Task: estimate the PBEsol result for Hg2Cd2S3Se(11-20) surface (P3m1) (6.4 Å film).
Answer: conduction band minimum below the vacuum level 4.4 eV